DFT results

The (11-21) surface plane of ε-Fe2N-type W₂C (terminated by half a plane of C over 3 W) was studied in r2SCAN, where its Δz of surface C (positive away from the slab center) equals -0.22 Å.